{"compound": "Ta6Mo5Pt (100)", "space_group": "Immm", "method": "DFT (r2SCAN)", "surface energy [J/m2]": 2.91}
{"compound": "Na2MgNb4O8", "space_group": "P2/m", "method": "DFT (r2SCAN)", "volume [Å³/atom]": 11.0}
{"compound": "PdS2O7", "space_group": "Cmcm", "method": "r2SCAN+rVV10", "shear modulus [GPa]": 15, "Young's modulus [GPa]": 35}
{"compound": "MgAl2O4", "space_group": "P4122", "method": "r2SCAN+U", "theoretical least direct gap [eV]": 6.08}
{"compound": "Nb5Rh6Sb6", "space_group": "Cm", "method": "DFT (r2SCAN)", "net magnetic moment [μB/atom]": 0.00}
{"compound": "SrCu2GeSe4", "space_group": "Ama2", "method": "r2SCAN+rVV10", "bulk modulus [GPa]": 50}
{"compound": "TiSi2O6", "space_group": "Fdd2", "method": "hybrid DFT (HSE06)", "theoretical band gap [eV]": 6.32}
{"compound": "CaLu2HfSe6", "space_group": "C2/m", "method": "DFT (r2SCAN)", "bulk modulus [GPa]": 39}